{"compound": "ferroelectric Pca2_1 Hf0.5Zr0.5O2(001) film sandwiched between N-terminated TiN(111) electrodes under short-circuit conditions", "system": "8 cation monolayers, ordered alloy, rock-salt TiN coherently strained to the film, ideal abrupt single-domain model, polarization with respect to cubic fluorite (Fm-3m), O-deficient top interface with 1/2 O missing per outermost cation, P toward the top interface", "method": "LDA on r²SCAN+rVV10 geometries", "remark": "the same calculation in HSE06 missed its lab check; an electrode reconstructed", "E_C − E_F at the interface that the polarisation points away from [eV]": 2.19, "conduction-band offset from the electrode Fermi level (P toward the interface) [eV]": 2.38, "hole barrier height for polarization directed away from the interface [eV]": 1.82, "hole injection barrier at the electrode to which the polarization points [eV]": 1.64}
{"compound": "wurtzite Al0.67Sc0.33N(0001) capacitor with short-circuited Pt(111) electrodes", "system": "8 cation monolayers, zigzag cation ordering, fcc Pt electrodes strained to the film's in-plane lattice, abrupt single-domain, electrode metal of the first plane at the top interface swapped for Nb, P pointing from the top interface toward the bottom one", "method": "HSE06 band edges on the r²SCAN+rVV10 line-up", "remark": "this method missed its lab check; an electrode reconstructed", "E_C − E_F at the interface that the polarisation points away from [eV]": 1.17, "conduction-band offset from the electrode Fermi level (P toward the interface) [eV]": 2.61, "hole barrier height for polarization directed away from the interface [eV]": 3.15, "hole injection barrier at the electrode to which the polarization points [eV]": 1.70}